{"formula": "IrGe", "sg": "P213", "xc": "HSE06 hybrid DFT", "lowest optical phonon at the zone centre (negative if imaginary) [cm⁻¹]": 97.52}
{"formula": "GeNi3", "sg": "I4/mmm", "xc": "r2SCAN meta-GGA", "lattice constant a [Å]": 3.607, "lattice constant c [Å]": 6.787, "density [g/cm³]": 9.354, "mean distance to the nearest neighbour [Å]": 2.476}